First-principles data

[DFT (PBEsol)] ordered Ge0.4Si0.6 (C2/m, #12), P_Ge center (next to 3 Ge and 1 Si), on 1 of 12 sublattice sites: substitution energy = 0.3 eV
[DFT (PBE)] AlInPAs (Pmm2, #25), Te_P center, on 1 of 8 sublattice sites (remark: doubtful: it includes the strain energy of another functional's geometry): substitution energy = 1.2 eV
[DFT (PBE)] HfSiO4 (P21), B substituting for Si (site 1 of 2), 1 in 4 (remark: doubtful: it includes the strain energy of another functional's geometry): substitution energy = 4.2 eV
[DFT (PBE)] VSiC2 (P3m1), In substituting for Si (site 2 of 2), 1 in 8: substitution energy = 3.1 eV
[DFT (PBEsol)] TaSiC2 (P63mc, #186), P_C center (next to 3 Si and 1 Ta), on 1 of 16 sublattice sites: substitution energy = -0.1 eV
[WC] HgNa4P2 (R-3m, #166), Sn_P center, on 1 of 8 sublattice sites (remark: doubtful: it includes the strain energy of another functional's geometry): substitution energy = 1.4 eV
[PET-OMat-S (machine-learned potential)] ordered WGe0.5Si1.5 (Fdd2, #43), Sn_Si center (next to 3 Ge, 2 Si and 5 W), on 1 of 12 sublattice sites: substitution energy = 1.9 eV
[SCAN] Cr3Si (Fm-3m, #225), Mo_Cr center (next to 4 Cr and 4 Si), on 1 of 24 sublattice sites (remark: doubtful: it includes the strain energy of another functional's geometry): substitution energy = 0.8 eV
[PET-OMat-S (machine-learned potential)] Ga3PAsSb (P3m1, #156), Sn_Sb center, on 1 of 4 sublattice sites: substitution energy = 0.5 eV
[SevenNet-0 (machine-learned potential)] PdAg2O2 (C2/m, #12), Li_Pd center, on 1 of 7 sublattice sites: substitution energy = -2.1 eV
[PET-MAD-S 1.6 (machine-learned potential)] Ir2P (Fm-3m), C substituting for P, 1 in 8: substitution energy = 4.7 eV
[rSCAN] MoTaSe3Te (P3m1, #156), P_Te center, on 1 of 4 sublattice sites (remark: doubtful: it includes the strain energy of another functional's geometry): substitution energy = 0.2 eV
[DFT (PBE)] Li3Ag (P63/mmc), Cu substituting for Li, 1 in 18 (remark: doubtful: it includes the strain energy of another functional's geometry): substitution energy = 0.2 eV
[DFT (PBE)] Ga2Na2Se3 (C2/m, #12), Br_Se center (site 1 of 2), on 1 of 12 sublattice sites: substitution energy = 0.8 eV
[PET-OMat-S (machine-learned potential)] B1 HfC, Zr_Hf center, on 1 of 16 sublattice sites: substitution energy = 0.2 eV
[r²SCAN+rVV10] B5P3As2 (Imm2, #44), S_P center (site 2 of 2), on 1 of 9 sublattice sites (remark: doubtful: it includes the strain energy of another functional's geometry): substitution energy = 1.9 eV
[DFT-LDA] Ge3Si (R3m), Sb substituting for Ge (next to 1 Ge and 3 Si), 1 in 21 (remark: doubtful): substitution energy = 1.0 eV
[PET-OMAD-S+D3(BJ) (machine-learned potential)] NbTa3As3P (C2, #5), W_Nb center, on 1 of 4 sublattice sites: substitution energy = 1.5 eV
[DFT (PBE)] PdFe (R-3m, #166), Ru_Fe center, on 1 of 16 sublattice sites: substitution energy = 0.6 eV
[PBEsol+D3] trigonal Se (P3121, #152), I_Se center, on 1 of 27 sublattice sites (remark: doubtful: it includes the strain energy of another functional's geometry): substitution energy = 0.6 eV
[DFT (PBE)] CeB6 (Pm-3m, #221), Nd_Ce center, on 1 of 4 sublattice sites: substitution energy = 0.0 eV
[DFT (PBEsol)] InAlSc2N4 (P2/m, #10), Sn_Al center, on 1 of 4 sublattice sites: substitution energy = 3.5 eV
[DFT (PBEsol)] ordered W0.5Mo0.5Al5 (P312, #149), Zn_Al center (site 4 of 5), on 1 of 30 sublattice sites (remark: doubtful: it includes the strain energy of another functional's geometry): substitution energy = 0.5 eV
[PBE+D3(BJ)-ATM] CdI2-type HfS2, Zr_Hf center, on 1 of 9 sublattice sites: substitution energy = 0.0 eV
[DFT (PBEsol)] ordered In0.6Al0.4As (R3m, #160), Pb_In center (site 2 of 3), on 1 of 12 sublattice sites: substitution energy = 1.3 eV
[DFT (PBEsol)] Pb3S2Se (P-3m1, #164), In_Pb center (next to 6 S), on 1 of 12 sublattice sites: substitution energy = 0.5 eV
[PET-MAD-S 1.6 (machine-learned potential)] GeSi2 (P3m1), P substituting for Si (next to 4 Si), 1 in 36: substitution energy = 0.1 eV
[DFT (PBEsol)] CuPt-ordered In0.5Ga0.5P, Si_P center (next to 1 P), on 1 of 14 sublattice sites: substitution energy = 1.1 eV
[DFT (r2SCAN)] Nb2C (P-3m1, #164), B_C center, biaxial ε∥ = -1% on (0001), doping level 1/9: substitution energy = 0.8 eV
[SCAN] phosgenite-type Pb2CO3Br2, Cl_Br center (13-fold site), on 1 of 8 sublattice sites (remark: doubtful: it includes the strain energy of another functional's geometry): substitution energy = -0.3 eV
[DFT (r2SCAN)] Au2CuSn3 (P-3m1), As substituting for Sn (site 1 of 3), 1 in 18: substitution energy = 0.5 eV
[PET-OMat-S (machine-learned potential)] TaAlSr2O6 (C2/m, #12), Si_Al center, on 1 of 4 sublattice sites: substitution energy = 2.1 eV